| compound | system | functional | HOMO energy [eV] | LUMO energy (may be a diffuse state) [eV] | continuum solvation energy [kJ/mol] | dipole moment (about the center of mass) [D] |
|---|---|---|---|---|---|---|
| aqueous [NbO(C6H4O2)(OH)2(H2O)]⁻ | distorted octahedral, singlet, ligand bound by 2 phenolic O; ligand, in any protonation state: catecholate | ωB97M-V/SMD//B3LYP-D4 with no outer waters | -7.621 | 0.775 | -315.5 | 12.26 |
| [IrCl6]3− in water | oct., spin mult. 1 | ωB97M-V/SMD//B3LYP-D4 with no outer waters | -7.775 | 0.882 | -1499.6 | 0.00 |